Calculations on NbTaIr6 (P-6m2) with DFT-PBEsol yield a mean atomic volume of 15 A^3/atom. Calculations on SrMoS<sub>3</sub> (Pm-3m, no. 221) (at 1.5 GPa) with MACE-MPA-0 (machine-learned potential) yield a mean atomic volume of 21 A^3/atom. Calculations on Zr<sub>5</sub>Ru<sub>4</sub>In (P4/mmm, no. 123) (+1.2% uniaxial strain along [100]) with PET-OMAD-S (machine-learned potential) yield a mean atomic volume of 18 A^3/atom. Calculations on Cu2ZnGeS3Te (No. 1) (external pressure of 6 GPa) with DFT-PBEsol yield a mean atomic volume of 19 A^3/atom. Calculations on Cr3WTi2C6 (C2/m) (-3% uniaxial strain along [010]) with BEEF-vdW (remark: doubtful) yield a mean atomic volume of 9 A^3/atom. With DFT-PBEsol, we obtain for ZrTaGa<sub>4</sub> (P6/mmm, no. 191) a mean atomic volume of 16 A^3/atom. Calculations on CaCu<sub>3</sub>O<sub>4</sub> (Cmmm, no. 65) (-1.5% uniaxial strain along [010]) with DFT-PBEsol (remark: doubtful) yield a mean atomic volume of 12 A^3/atom. Calculations on NbCo<sub>4</sub>Pt (F-43m, no. 216) (+1.5% biaxial strain in the (001) plane) with DFT (LDA) yield a mean atomic volume of 12 A^3/atom.